First-principles data

At the DFT (r2SCAN) level, the (100) surface plane of monoclinic Sn3Na4S8 (space group C2/c, No. 15) shows a surface energy γ of 0.31 J m⁻².

At the DFT (PBEsol) level, the (10-2) surface plane of monoclinic Ni3CoGe4 (space group Pm, No. 6) (spin polarisation off) shows a surface energy γ of 1.77 J m⁻².

According to DFT (r2SCAN), the (010) surface plane of monoclinic WMgYNaO6 (space group Pc, No. 7) has a surface energy γ of 1.18 J m⁻².

At the DFT (r2SCAN) level, the (100) surface of Sr (space group Fm-3m) shows a surface energy γ of 0.37 J m⁻².

At the r2SCAN+rVV10 level, the (001) surface of ZnAlSbTe (space group Pmm2) (remark: may be polar) shows a surface energy γ of 0.66 J m⁻².

At the DFT (r2SCAN) level, the (10-14) surface plane of rhombohedral TaInMg2O6 (space group R3, No. 146) shows a surface energy γ of 1.44 J m⁻².

At the r2SCAN+rVV10 level, the (010) surface plane of orthorhombic ordered Sn0.5Si0.5Se (space group Pmc21, No. 26) shows a surface energy γ of 0.43 J m⁻².

At the DFT (r2SCAN) level, the (310) surface plane of monoclinic Cr12SrBa17S36 (space group C2, No. 5) shows a surface energy γ of 0.61 J m⁻².

At the DFT (r2SCAN) level, the (131) surface plane of monoclinic Nb4TiC4 (space group C2/m, No. 12) shows a surface energy γ of 2.38 J m⁻².

At the DFT (r2SCAN) level, the (112) surface plane of orthorhombic OsTaZr (space group Imma, No. 74) shows a surface energy γ of 2.76 J m⁻².

According to DFT (r2SCAN), the (10-12) surface of C14 YMg2 (space group P63/mmc) has a surface energy γ of 1.04 J m⁻².

According to DFT (r2SCAN), the (100) surface plane of cubic Ru2Mn2Cu3CaO12 (space group Pn-3, No. 201) has a surface energy γ of 1.38 J m⁻².

At the DFT (r2SCAN) level, the (31-3) surface plane of monoclinic ordered Ta2.5Nb2.5Mo (space group C2/m, No. 12) shows a surface energy γ of 2.49 J m⁻².

At the DFT (r2SCAN) level, the (010) surface plane of monoclinic Hg7SrCs16I8Br24 (space group Cm, No. 8) (remark: perhaps lowered by a distortion) shows a surface energy γ of 0.24 J m⁻².

At the DFT (r2SCAN) level, the (10-11) surface of Zr5Al4 (space group P63/mcm) shows a surface energy γ of 1.88 J m⁻².

According to DFT (r2SCAN), the (131) surface of MnFe14Al (space group Cmmm) has a surface energy γ of 2.47 J m⁻².